[DFT (PBEsol)] Sc2InAlGaN5 (No. 44): mean electron mass = 0.44 electron masses
[MACE-MPA-0 (machine-learned potential)] GaBP2 (No. 160) (remark: without LO-TO splitting): top optical phonon = 550 cm⁻¹
[MACE-MPA-0 (machine-learned potential)] BaSrTi2O6 (Imm2): energy of formation = -3.3 eV per atom
[revPBE] hafnia (No. 137), (100) surface, film 3.6 angstroms in thickness: ionization potential = 6.0 eV
[DFT (PBE)] Cu2ZnSnS4 (I-4), V substituting for Sn, 1 in 4: net spin moment of the cell = 1 μB, largest spin moment on one atom = 1.076 μB
[PBE+D3(BJ)] WMoSe3Te (P3m1): lattice constant a = 3.326 Å, lattice constant c = 12.99 Å
[DFT (PBE)] intermetallic MoRu (No. 187), (11-20) surface, film 4.2 angstroms in thickness: density of states within about 0.2 eV of the Fermi level = 1.384 states/eV per atom
[DFT (PBE)] intermetallic Fe3Co5Pt2 (No. 123), Ga at the Co position (8-fold site), 1 out of 20: lattice constant a = 2.797 Å, lattice constant c = 15.79 Å, mean distance from the doped site to its 8 nearest neighbours = 2.505 Å, change in volume per atom = 0.440 %
[r2SCAN+D3(BJ)] CdZnCl2Br2 (Cm), sheet, 1 layer: cleavage energy = 0.2 J/m²
[r2SCAN+D3(BJ)] ordered WS0.5Se1.5 (No. 12), atomically thin sheet, 2L: electron affinity = 3.6 eV
[DFT (PBE)] WSBr (No. 216), Re at the W position, 1 out of 8: lattice constant a = 10.08 Å, mean distance from the doped site to its 3 nearest neighbours = 2.344 Å, change in volume per atom = 0.597 %
[PBE0@PBE] NaOH (Pbcm), Li substituting for Na, 1 in 8: computed widest gap near the Fermi level = 6.112 eV, computed gap between filled and empty levels = 6.112 eV